DFT results

| Formula | System | Theory | Remark | Result |
|---|---|---|---|---|
| amorphous InGaZnO4 (cooled at 270 K/ps) | O atom (bonded to 1 In and 2 Ga; 3.99 Å from the defect) at interstitial H (charge +1; as a hydroxyl; nearest metals Zn at 2.3 Å, Zn at 2.4 Å, Ga at 2.5 Å, Ga at 2.8 Å and In at 3.2 Å) | HSE06 on r2SCAN geometries | such values missed their lab check; a learned potential made the glass | ¹⁷O quadrupole coupling constant (C_Q) -3.00 MHz |
| amorphous In-Ga-Zn-O (In:Ga:Zn = 3:1:1) | O atom (bonded to 1 In and 2 Ga; 2.50 Å from the defect) at an O vacancy holding two H (charge 0; as two H on metals; the missing O was bonded to 3 In and 1 Ga; nearest metals Ga at 1.8 Å, In at 2.3 Å, In at 2.7 Å, In at 2.7 Å and In at 3.4 Å) | LAK on r2SCAN geometries | such values missed their lab check; a learned potential made the glass | ¹⁷O quadrupole coupling constant (C_Q) 5.10 MHz |
| a-InZnO (In:Zn = 1:1) | O atom (bonded to 1 In and 3 Zn at 2.01 to 2.30 Å), defect-free, quenched sample 2 | r2SCAN with semicore states | such values missed their lab check; a learned potential made the glass | ¹⁷O quadrupole coupling constant (C_Q) 3.11 MHz |
| amorphous In-Zn oxide (In:Zn = 2:1) | O atom (bonded to 2 In and 1 Zn; 2.92 Å from the defect) at interstitial H (charge -1; as a hydroxyl; nearest metals In at 2.5 Å, In at 2.8 Å, In at 2.8 Å, In at 3.1 Å and In at 3.4 Å) | r2SCAN | such values missed their lab check; a learned potential made the glass; metals trap two of the electrons, and in HSE06 such forms are almost never as stable as charge +1; includes a lasting rearrangement of the glass | ¹⁷O quadrupole coupling constant (C_Q) 5.05 MHz; EFG asymmetry parameter η 0.47 |
| amorphous In-Ga-Zn oxide (In:Ga:Zn = 4:2:3) | O atom (bonded to 2 In and 1 Ga; 3.00 Å from the defect) at interstitial H (charge +1; as a hydroxyl; nearest metals In at 2.7 Å, Ga at 2.7 Å, In at 2.8 Å, In at 2.8 Å and Ga at 3.2 Å) | HSE06 on r2SCAN geometries | such values missed their lab check; a learned potential made the glass | ¹⁷O quadrupole coupling constant (C_Q) 4.82 MHz |
| amorphous In-Ga-Zn oxide (In:Ga:Zn = 4:1:1) | O atom (bonded to 3 In and 1 Zn; 3.28 Å from the defect) at an O vacancy holding one H (charge +1; as H on metal; the missing O was bonded to 2 In, 1 Ga and 1 Zn; nearest metals In at 2.1 Å, Ga at 2.1 Å, In at 2.2 Å, Zn at 2.4 Å and Zn at 3.4 Å) | r2SCAN | such values missed their lab check; a learned potential made the glass | ¹⁷O quadrupole coupling constant (C_Q) 2.07 MHz; EFG asymmetry parameter η 0.31 |
| amorphous In-Ga-Zn-O (In:Ga:Zn = 3:2:1) | O atom (bonded to 4 In; 3.97 Å from the defect) at interstitial H (charge -1; as H on metal; nearest metals In at 1.9 Å, In at 1.9 Å, Zn at 2.7 Å, In at 3.2 Å and In at 3.3 Å) | HSE06 on r2SCAN geometries | such values missed their lab check; a learned potential made the glass; usually not the lowest form at this charge | ¹⁷O quadrupole coupling constant (C_Q) -2.15 MHz |
| amorphous In-Ga-Zn oxide (In:Ga:Zn = 2:1:1) | O atom (bonded to 4 In at 2.10 to 2.28 Å), defect-free, quenched sample 4 | LAK on r2SCAN geometries | such values missed their lab check; a learned potential made the glass | ¹⁷O quadrupole coupling constant (C_Q) 3.48 MHz |
| amorphous-phase In2O3 | O atom (bonded to 4 In; 2.82 Å from the defect) at an O vacancy holding two H (charge 0; as two H on metals; the missing O was bonded to 4 In; nearest metals In at 2.0 Å, In at 2.2 Å, In at 2.3 Å, In at 2.6 Å and In at 3.7 Å) | LAK on r2SCAN geometries | such values missed their lab check; a learned potential made the glass | ¹⁷O quadrupole coupling constant (C_Q) 1.87 MHz |
| amorphous In-Ga-Zn-O (In:Ga:Zn = 1:1:2) | O atom (bonded to 1 In, 2 Ga and 1 Zn at 1.89 to 2.26 Å), defect-free, quenched sample 2 | r2SCAN | such values missed their lab check; a learned potential made the glass | ¹⁷O quadrupole coupling constant (C_Q) 3.09 MHz; EFG asymmetry parameter η 0.66 |
| amorphous In-Ga-Zn-O (In:Ga:Zn = 2:2:1) | O atom (bonded to 1 In, 1 Ga and 1 Zn at 1.83 to 2.06 Å), defect-free, quenched sample 3 | r2SCAN with semicore states | such values missed their lab check; a learned potential made the glass | ¹⁷O quadrupole coupling constant (C_Q) 5.81 MHz |
| amorphous In-Ga-Zn oxide (In:Ga:Zn = 1:3:6) | O atom (bonded to 1 In and 3 Zn; 3.43 Å from the defect) at an O vacancy (charge +2; the missing O was bonded to 4 Zn; nearest metals Zn at 2.2 Å, Zn at 2.3 Å, Zn at 2.5 Å, Zn at 2.6 Å and Zn at 2.7 Å) | HSE06 on r2SCAN geometries | such values missed their lab check; a learned potential made the glass | ¹⁷O quadrupole coupling constant (C_Q) -3.60 MHz |